First-principles data

wurtzite Al₀.₇₅Sc₀.₂₅N with silicon substituted on 6.25% of cation sites and a compensating cation-vacancy concentration of 2.08% of cation sites, zero stress, single Al₃₂Sc₁₂Si₃N₄₈ SQS, lowest-energy unconstrained switching path found, 48 f.u. reversed; r²SCAN (remark: not checked against measurements); switching barrier Eb 67.1 meV per formula unit
isolated neutral Ag–Bi diatomic system, classical trajectories on the repulsive branch of the lowest potential curve found, at the stated c.m. energy; scalar-relativistic PBE0 (remark: not checked against measurements); momentum-transfer cross section at 100 eV 5.84 Å²; momentum-transfer cross section at 300 eV 3.87 Å²; momentum-transfer cross section at 1000 eV 2.23 Å²; momentum-transfer cross section at 3000 eV 1.25 Å²
O-precovered Ru(0001) (0.25 ML, hcp sites, 2×2), C atom (bonded to H and 2 C; one of 3 alike) of intact adsorbed pyridine, adsorption density 0.99 nm⁻²; PBEsol ΔSCF on r2SCAN+rVV10 geometries (remark: not checked against measurements); core-level C 1s binding-energy shift (relative to C bonded to H and 2 C in gaseous pyridine, 1.39 and 1.39 Å from its heavy neighbours, after adding the adsorbate-free surface's work function) -0.79 eV
gas-phase formation of Ta(NH₂NH)I₄ and HI from TaI₅ and N₂H₄ by protonolysis; PBE0-D3(BJ)//ωB97X-D3(BJ) (remark: the same calculation in ωB97M-V missed its lab check on transition metals' reaction enthalpies); enthalpy of reaction at 298 K -30.4 kJ mol⁻¹
Cu(acac) adsorbed on Al-terminated θ-CuAl2(001), acac: acetylacetonate; r2SCAN+rVV10//rev-vdW-DF2 (remark: the same calculation in rev-vdW-DF2 missed its lab check; the surface itself rearranges); formation energy w.r.t. Cu(s) + CH₄(g) + H₂O(g) + H₂(g) 3.87 eV
interstitial O in amorphous In-Ga oxide (In:Ga = 1:1), at a site where it rests at charge 0 as a peroxide ion, with O bonded to Ga at 2.00 Å, In at 2.16 Å, and O bonded to In at 2.22 Å, In at 2.34 Å, In at 2.53 Å; r²SCAN (remark: a learned potential made the glass; not checked against measurements, and a related check on crystals missed; a single hole may be bound too weakly; one site in one model); (0/-) thermodynamic transition level below the conduction band edge 0.30 eV; (-/2-) thermodynamic transition level below the conduction band edge 1.03 eV; acceptor ionization energy (0/-) 1.44 eV; (-/2-) thermodynamic transition level above the valence band edge 0.71 eV
Mo(cyclo[C(CH2CH2)CHCHCHCH])(EtCp) adsorbed on Mo(110); rev-vdW-DF2; shortest Mo_ads–Mo_surf distance 2.43 Å; closest C(ads)–Mo(surf) contact 2.16 Å; closest H(ads)–Mo(surf) contact 2.01 Å; longest Mo-C bond length in the adsorbate 2.56 Å; intra-adsorbate C–H bond length 1.16 Å; max. C-C bond length (adsorbate) 1.55 Å
tantalum on the lithium sublattice at the 180-degree (112̄0) domain wall in R3c-phase LiTaO₃, on the Y wall with the defect in charge state +4 at (0.25, 0.25, 0.25) of the paraelectric parent's rhombohedral cell, one defect every 81 Å² of wall; r2SCAN+rVV10; shortest Ta bond length at the most stable site at the domain wall 1.91 Å; Bader partial charge of the tantalum atom at its most favorable site at the domain wall 3.00 e; minimum Ta bond length in the lower-energy domain 1.91 Å; q_Bader(Ta) in the preferred domain 3.00 e